First-principles data

| formula | system | method | remark | result |
|---|---|---|---|---|
| acetic acid adsorbed on bare bixbyite Y2O3(111) | coverage 0.52 per nm², intact | r2SCAN+rVV10 | at best metastable, as a reacted form is lower in r2SCAN+rVV10 | E_def,surf 0.71 eV; energy cost of distorting the adsorbate from its free geometry to its adsorbed geometry 2.73 eV; E_int between the deformed adsorbate and surface -5.05 eV; adsorption energy contribution from nonlocal vdW correlation -0.28 eV |
| HF adsorbed on graphite(0001) | undissociated, 0.77 molecules/nm² | r2SCAN+rVV10 | - | E_def,surf 0.00 eV; energy cost of distorting the adsorbate from its free geometry to its adsorbed geometry 0.01 eV; E_int between the deformed adsorbate and surface -0.16 eV; adsorption energy contribution from nonlocal vdW correlation -0.05 eV; ΔZPE_ads 0.03 eV; highest harmonic vibrational frequency of the adsorbate 3932 cm^-1 |